First-principles data

Task: estimate the rev-vdW-DF2//r2SCAN+rVV10 result for the reaction Zr* + 2 B(CH3)3(g) → [2 B in Zr's place, with 2 CH3 adsorbed]* + Zr(CH3)4(g) at a top Zr atom (originally bonded to 6 O) on pristine monoclinic ZrO2(-111) (1.33 nm² surface cell) (remark: not checked against measurements).
Answer: reaction energy of the conversion 3.78 eV

Q: What does RPBE//r2SCAN+rVV10 give for the reaction Co* + ZrCl4(g) → [1 Zr in Co's place, with 2 Cl adsorbed]* + CoCl2(g) at a top Co atom (originally bonded to 5 O) on clean CoO(100) surface (1.42 nm² surface cell) (remark: not checked against measurements)?
A: The reaction energy of the conversion is -1.00 eV.

Task: estimate the HSE06-D3(BJ)//r2SCAN+rVV10 result for the reaction Si* + 2 In(CH3)3(g) → [2 In in Si's place, with 2 CH3 adsorbed]* + Si(CH3)4(g) at a top Si atom (originally bonded to 4 O) on amorphous SiO2 at a free-OH density of 1.4 nm⁻² (1.45 nm² surface cell) (remark: not checked against measurements; a state may be metastable; another Si also takes a fifth neighbour, which the equation doesn't show; one patch of a glass that a learned potential made; the site is in a strained three-membered ring; the surface is metastable, as it has a lower form).
Answer: reaction energy of the conversion -1.88 eV

Q: What does ωB97M-V//r2SCAN+rVV10 give for the reaction Al* + In(CH3)3(g) → [1 In in Al's place]* + Al(CH3)3(g) at a top Al atom (originally bonded to 3 O) on bare (0001) surface of α-Al2O3 (1.37 nm² surface cell) (remark: not checked against measurements)?
A: The reaction energy of the conversion is 3.26 eV.

Q: What does r2SCAN+rVV10 give for the reaction Ga* + Al(C2H5)3(g) → [1 Al in Ga's place]* + Ga(C2H5)3(g) at a top Ga atom (originally bonded to 3 O) on pristine β-Ga2O3(010) (1.37 nm² surface cell) (remark: not checked against measurements; the surface is metastable, as it has a lower form)?
A: The reaction energy of the conversion is -2.40 eV.

Task: estimate the r2SCAN+rVV10 result for the reaction Sn* + 2 Al(C2H5)3(g) → [2 Al in Sn's place, with 2 C2H5 adsorbed]* + Sn(C2H5)4(g) at a top Sn atom (originally bonded to 5 O) on bare r-SnO2(110) (r = rutile) (1.29 nm² surface cell) (remark: not checked against measurements; a state may be metastable; sensitive to the slab's thickness).
Answer: reaction energy of the conversion -8.39 eV

Q: What does rev-vdW-DF2//r2SCAN+rVV10 give for the reaction Ca* + Ga(CH3)3(g) → [1 Ga in Ca's place, with 1 CH3 adsorbed]* + Ca(CH3)2(g) at a top Ca atom (originally bonded to 5 O) on clean CaO(100) surface (1.37 nm² surface cell) (remark: not checked against measurements)?
A: The reaction energy of the conversion is 4.19 eV.

Q: What does ωB97M-V//r2SCAN+rVV10 give for the reaction Y* + GeCl4(g) → [1 Ge in Y's place, with 1 Cl adsorbed]* + YCl3(g) at a top Y atom (originally bonded to 5 O) on clean Y2O3(111), bixbyite (D5_3) structure (1.94 nm² surface cell) (remark: not checked against measurements)?
A: The reaction energy of the conversion is -0.79 eV.